{"compound": "wurtzite gallium nitride", "space_group": "P63mc, #186", "system": "Ga-site B adjacent to Ga-site Mg", "method": "HSE06", "total magnetic moment in charge state 0 [Bohr magnetons]": 1, "total magnetic moment in charge state -1 [Bohr magnetons]": 0}
{"compound": "GdFeO3-type barium zirconium sulfide", "system": "Zr-site vanadium, defect formation energy minimized over growth conditions", "method": "r2SCAN+rVV10 with HSE06 band edges", "defect formation energy E^f for a mid-gap Fermi level [eV]": 0.86}
{"compound": "Fe2Co3Ge", "space_group": "P-3m1", "system": "(0001) surface, ending in Co over Fe", "method": "r²SCAN", "work function Φ [eV]": 4.08}
{"compound": "AgLi2Sb (110)", "space_group": "F-43m, #216", "system": "outermost layer AgLi2Sb, subsurface AgLi2Sb", "method": "r²SCAN", "surface LUMO depth below the bulk conduction band minimum [eV]": 0.13, "isotropic part of the surface stress tensor (positive for tension) [N/m]": 0.3}
{"compound": "Pd2BaS4 (010)", "space_group": "P21/m, #11", "system": "outermost layer a half-occupied layer of PdS2, subsurface BaPdS2, from the bulk band edges", "method": "r²SCAN", "IP [eV]": 5.63}
{"compound": "CrNaF6 (101)", "space_group": "Pnma, #62", "system": "outermost layer 2 F (out of 3 F), subsurface F, F (out of 3 F) and Cr", "method": "r2SCAN+U", "out-of-plane displacement of outer fluorine atoms (positive away from the slab centre) [angstrom]": -0.10}
{"compound": "Si2(CN2)N2", "space_group": "Aea2", "system": "Al on Si's site", "method": "r2SCAN with HSE06 band edges", "remark": "further charges may be stable", "0–0 transition energy for electron capture starting from charge state 0 [eV]": 4.42, "lattice relaxation energy for electron capture by the 0 charge state [eV]": 0.68, "mean phonon energy ħω for electron capture at q = 0 [meV]": 92, "Huang–Rhys factor S (lower bound, electron capture, q = 0)": 7.4, "classical barrier for nonradiative electron capture in the 0 charge state [eV]": 5.17, "luminescence peak if a centre of charge 0 captures an electron radiatively [eV]": 3.74}
{"compound": "As2SeS2", "space_group": "P21/c, #14", "system": "S interstitial", "method": "r2SCAN+rVV10 with HSE06 band edges", "unpaired electron number in the q = +2 state": 0.00, "unpaired electron number in the q = +1 state": 1, "unpaired electron number in the q = 0 state": 0.00}
{"compound": "magnesium orthogermanate", "space_group": "Pnma, #62", "system": "O vacancy, Wyckoff position 8d at (0.16, 0.52, 0.27)", "method": "r2SCAN with HSE06 band edges", "remark": "further charges may be stable", "(2+/0) charge transition level above the VBM [eV]": 2.50, "(2+/0) charge transition level below the CBM [eV]": 2.97}
{"compound": "cesium dodecaborate (111)", "space_group": "Fm-3, #202", "system": "outermost layer 3 H, subsurface Cs, from the bulk band edges", "method": "HSE06", "IP [eV]": 7.28}
{"compound": "VTaO5 (100)", "space_group": "Pnma, #62", "system": "outermost layer O, subsurface V, from the bulk band edges", "method": "HSE06", "IP [eV]": 9.48}
{"compound": "V3CuO8 (010)", "space_group": "P-1, #2", "system": "outermost layer VO, subsurface O", "method": "r²SCAN", "E_surf [J m-2]": 0.24}